First-principles data

compound	symmetry	case	theory	result	expt.
orthorhombic indium vanadate	-	-	r2SCAN meta-GGA	equilibrium crystal shape (ECS) elongation 1.3; flatness of the equilibrium crystal shape 1.27; area fraction of the dominant facet family in the Wulff shape 31 %; weighted surface energy γ̄ (Wulff shape) 0.838 J m⁻²; energy of formation of a 5 nm nanocrystal -2.187 eV/atom; equilibrium crystal shape (ECS) sphericity Ψ 0.91	-
alpha-PdBi2	-	-	DFT (PBEsol)	theoretical VBM–CBM gap 0.00 eV	band gap 0 eV (α, a metal, no gap)
cubic barium tin oxide	-	-	an optimally tuned hybrid with spin-orbit coupling	theoretical VBM–CBM gap 3.23 eV	band gap 3.1 eV (perovskite)
titanium molybdenum silicide Ti4Mo2Si5	Ibam, no. 72	(010) slab, slab: large	RPBE	ΔE_H (RPBE) -0.66 eV	-